DFT results

the antifluorite dilithium sulfide(110) surface (Fm$\bar{3}$m) (t$_{film}$ = 6.0 Å) was studied in HSE06@PBE, where its electron affinity equals 1.94 eV.
A W$_{Ti}$ center in hexagonal ordered Hf$_{0.5}$Ti$_{0.5}$N (P$\bar{6}$m2) (1 out of 9) was studied in PBEsol, where its substitution energy equals 2.85 eV.
monoclinic W$_{2}$NbC$_{3}$ (Cm) was studied in r2SCAN, where its density of states within about 0.4 eV of the Fermi level equals 0.350 states/eV per atom.
Within PBE, a two-dimensional crystal of hexagonal boron nitride (P$\bar{6}$m2) (N = 2 layers) (remark: doubtful) is found to have a mean electron effective mass of 0.86 electron masses.